Task: estimate the ωB97X-D3(BJ) result for gaseous Ga(SiH3) (name: (silyl)gallium).
Answer: Ga–Si separation 2.545 Å